Calculated properties

crystal, functional, remark, result
Immm RbO(011) on P-1 In4Sn3O12(001), r²SCAN+rVV10 with HSE06 band edges, -, ΔEv (RbO relative to In4Sn3O12) 2.61 eV; ΔEc (RbO relative to In4Sn3O12) 3.33 eV
R-3c MgCO3(10-14) on R-3c FeBO3(10-14), r²SCAN+rVV10 with HSE06 band edges, -, ΔEv (MgCO3 relative to FeBO3) -0.69 eV; ΔEc (MgCO3 relative to FeBO3) 2.73 eV
silver zinc tin sulfide (001) (I-42m) deposited on gallium nitride (11-20) (P6_3mc), r²SCAN+rVV10 with HSE06 band edges, -, ΔEv (Ag2ZnSnS4 relative to GaN) 0.26 eV; ΔEc (Ag2ZnSnS4 relative to GaN) -1.62 eV
"gallium antimonide (110) (F-43m) deposited on AlInAs2(112) (P-4m2) [zincblende (110)], coincidence cell 2", r²SCAN+rVV10 with dielectric-dependent hybrid r²SCAN band edges, not checked against measurements, ΔEv (GaSb relative to AlInAs2) 0.93 eV; ΔEc (GaSb relative to AlInAs2) -0.09 eV
Bi12GeO20(110) (I23) deposited on AlInAs2(112) (P-4m2) [zincblende (110)], r²SCAN+rVV10 with HSE06 band edges, -, ΔEv (Bi12GeO20 relative to AlInAs2) -2.17 eV
"silver gallium sulfide (103) (I-42d) deposited on silver aluminum sulfide (103) (I-42d), coincidence cell 4", HSE06 hybrid DFT, not checked against measurements, ΔEv (AgGaS2 relative to AgAlS2) 0.27 eV; ΔEc (AgGaS2 relative to AgAlS2) -0.64 eV
germanium monosulfide (001) (Pnma) deposited on hafnium oxide (010) (Pbca), r²SCAN+rVV10 with HSE06 band edges, -, ΔEv (GeS relative to HfO2) 3.27 eV; ΔEc (GeS relative to HfO2) -1.05 eV
I-42d CuAlS2(110) on F-43m CuCl(110), r²SCAN+rVV10, this method missed its lab check, ΔEv (CuAlS2 relative to CuCl) -0.45 eV; ΔEc (CuAlS2 relative to CuCl) 0.90 eV
I-42d ZnGeP2(110) on I-42d AgGaS2(110), r²SCAN+rVV10 with HSE06 band edges, this method missed its lab check, ΔEv (ZnGeP2 relative to AgGaS2) 0.77 eV; ΔEc (ZnGeP2 relative to AgGaS2) 0.37 eV
tin disulfide (0001) (P-3m1) deposited on magnesium silicide (110) (Fm-3m), r²SCAN+rVV10 with HSE06 band edges, -, ΔEv (SnS2 relative to Mg2Si) -1.59 eV; ΔEc (SnS2 relative to Mg2Si) 0.16 eV
Cc Cu2GeSe3(010) on Cmce P(010), r²SCAN+rVV10 with HSE06 band edges, -, ΔEv (Cu2GeSe3 relative to P) -0.55 eV; ΔEc (Cu2GeSe3 relative to P) -0.46 eV
In4Sn3O12(01-1) (P-1) deposited on tin selenide (111) (Cmcm), r²SCAN+rVV10 with HSE06 band edges, -, ΔEv (In4Sn3O12 relative to SnSe) -3.29 eV; ΔEc (In4Sn3O12 relative to SnSe) -0.99 eV
I-42d AgAlS2(110) on I-42d MgSiAs2(110), HSE06 hybrid DFT, not checked against measurements, ΔEv (AgAlS2 relative to MgSiAs2) -1.21 eV; ΔEc (AgAlS2 relative to MgSiAs2) 0.22 eV
cadmium cyanamide (01-12) (R-3m) deposited on silicon carbide (110) (F-43m), r²SCAN+rVV10 with HSE06 band edges, -, ΔEv (CdCN2 relative to SiC) -0.23 eV; ΔEc (CdCN2 relative to SiC) 1.15 eV
strontium metavanadate (100) (Pnma) deposited on SnSb2Te4(0001) (R-3m), r²SCAN+rVV10 with HSE06 band edges, -, ΔEv (SrV2O6 relative to SnSb2Te4) -3.79 eV; ΔEc (SrV2O6 relative to SnSb2Te4) 0.20 eV
Pm-3m BaZrO3(100) on I-4 InPS4(100), r²SCAN+rVV10 with HSE06 band edges, -, ΔEv (BaZrO3 relative to InPS4) 2.02 eV; ΔEc (BaZrO3 relative to InPS4) 3.23 eV